* gaseous MoOCl3, name: trichlorooxomolybdenum: binary-encounter-Bethe (BEB) theory on G0W0 levels//ωB97X-D3(BJ) (remark: not checked against measurements) total electron-impact ionization cross section at 70 eV 15.7 Å², total electron-impact ionization cross section at 100 eV 15.3 Å², total electron-impact ionization cross section at 200 eV 12.2 Å², total electron-impact ionization cross section at 500 eV 7.18 Å², total electron-impact ionization cross section at 1000 eV 4.36 Å²
* ferroelectric SrBi2Ta2O9, copper substituting for bismuth: r²SCAN with HSE06 band edges (remark: this method missed its lab check on levels) zero phonon line (electron capture at charge 0) 2.16 eV, relaxation energy (electron capture at charge 0) 0.96 eV, mean phonon energy (electron capture at charge 0) 62 meV, lower bound on the Huang Rhys factor (electron capture at charge 0) 15.5, classical barrier to nonradiative capture (electron capture at charge 0) 0.37 eV, emission width at 300 K (electron capture at charge 0) 0.63 eV
* third transition state in the aqueous cleavage of the Ta-N bond of TaO(OH)2-NHTaO(OH)2 (a cluster model of the oxidised surface of a nitride of Ta) by H2O2 (keeping its O-O bond), 3 further explicit waters, etchant at 1 mol/L, a path on which the metal first binds the new group; at this point: Ta-N breaks: ωB97M-V/SMD//B3LYP-D4 Ta-N Wiberg bond order (bond to the leaving group) 0.07, intrinsic atomic orbital charge on the central Ta 1.90 e, intrinsic atomic orbital charge on the leaving N -0.96 e
* monoclinic ZrO2, chlorine substituting for oxygen paired with yttrium substituting for zirconium, charge +1, spin 1/2, on the O site with 3 Zr at a mean 2.09 Å, about C1 symmetry, nucleus: Zr with 6 O at 2.04 to 2.23 Å and 1 Cl at 2.57 Å, 4.92 Å from the atom with the most spin: DD-PBE0 on HSE06 geometries (remark: this charge is never the stable one) quadrupole coupling eQVzz/h of ⁹¹Zr -42.3 MHz, net spin on the atom (in its Voronoi cell) 0.015 electrons
* GaN(0001) surface with 3/4 ML NH2 and 1/4 ML NH3 atop Ga, after substitution of Cl for 8.6 NH2 per nm², reaction NH2(surface) + 1/2 Cl2(g) → Cl(surface) + 1/2 N2(g) + H2(g), 1.05 nm² cell: HSE06//r²SCAN+rVV10 (remark: not checked against measurements; the polar slab has an unscreened field) mean reaction energy (from zero up to this coverage) -0.69 eV
* amorphous Ga2O3, Ga atom (bonded to 5 O; 3.68 Å from the defect) at interstitial H (charge -1; as H on metal; nearest metals Ga at 1.5 Å, Ga at 2.6 Å, Ga at 2.6 Å, Ga at 2.7 Å and Ga at 3.4 Å): r2SCAN (remark: not checked against measurements; a learned potential made the glass; usually not the lowest form at this charge; without the cell's charged background, about 0.2 eV higher per unit of positive charge; with the core hole its sign may differ) initial-state Ga 1s binding-energy shift (relative to its element's mean in the defect-free film) -0.36 eV, initial-state Ga 1s binding-energy shift (relative to the same atom without the defect) 0.03 eV
* InGaZnO4, O recoil, layered, Ga/Zn-ordered structure, axes b < a < c, bonded to 1 Ga and 3 In, 182-atom cell at 0 K, kicked along [-0.05 1 0.05], 39° from pointing at a bonded neighbour, on a line that passes 0.5 Å from the O atom 3.3 Å ahead, one trajectory after a recoil of 15.7 eV: HSE06 on r²SCAN geometries (remark: not checked against measurements; may depend on the k-points and the cell's size) energy stored in the relaxed damage 6.33 eV
* thermal ALD of Ir on Ir(111) from Ir(CH2CHCH2)3, then NH3, doses: 10 Pa for 2 s then 100 Pa for 10 s, with 5 s purges: a mean-field microkinetic model on rev-vdW-DF2 (worse than guessing on published processes) (remark: this model missed its lab check; the precursor already loosens a ligand as it lands; the model has no sink for the precursor's carbon, so any that stays limits growth; no growth of Ir, with solid C favoured; that may be false, as this functional puts deposition too far uphill) net Ir growth per cycle (200 °C) 0.026 atoms/nm²
* the gas-phase oxidative addition Rh(acac)(CO) + HF → RhH(acac)F(CO), acac: acetylacetonate: ωB97X-D3(BJ) (remark: a species has a lower, rearranged form) reaction entropy at 298 K and 1 bar -140.5 J/(mol K), zero-point contribution to the reaction enthalpy 4.4 kJ/mol
* first intermediate in the aqueous cleavage of the Si-O bond of Si(OH)3-OC2H5 (a cluster model of deposited SiO2) by water (helped by H3PO4), 3 further explicit waters, etchant at 1 mol/L, associative path; at this point: adduct: ωB97M-V/SMD//B3LYP-D4 Si-O Wiberg bond order (bond to the leaving group) 0.43, intrinsic atomic orbital charge on the central Si 1.88 e, intrinsic atomic orbital charge on the leaving O -0.57 e
* amorphous In-Ga-Zn oxide (In:Ga:Zn = 3:1:1), In atom (bonded to 6 O; 3.97 Å from the defect) at an O vacancy (charge +2; the missing O was bonded to 4 In; nearest metals In at 2.2 Å, In at 2.4 Å, In at 2.5 Å, In at 2.8 Å and Zn at 3.3 Å): r2SCAN (remark: such values missed their lab check, which had only other elements; a learned potential made the glass; includes a lasting rearrangement of the glass) quadrupole coupling C_Q of ¹¹⁵In 97 MHz, field-gradient asymmetry η 0.68
* ZrC [Fm-3m], silver diffusion by exchange with a vacancy, on Zr's site, paired with a vacancy of Zr: r2SCAN (remark: this method missed its lab check; a lower resting form isn't counted; an upper bound; a lower path may be missing) activation energy of diffusion at a fixed vacancy concentration 1.19 eV